Computed values

- Sc₆As₅Se [C2/m]: PET-MAD-S 1.6 (machine-learned potential) ΔHf -1.68 eV atom⁻¹
- Hf₂Ge [I4/mcm]: HSE06 (remark: doubtful: it includes the strain energy of another functional's geometry) ΔHf -0.75 eV atom⁻¹
- alpha-lithium oxide: PBEsol+D3(BJ) (remark: doubtful: it includes the strain energy of another functional's geometry) ΔHf -2.01 eV atom⁻¹; vs experiment: formation enthalpy = -142.6 kcal/mol (anti-fluorite, 298 K)
- Ir₆Al₂B [Fm3̄m]: r²SCAN ΔHf -0.44 eV atom⁻¹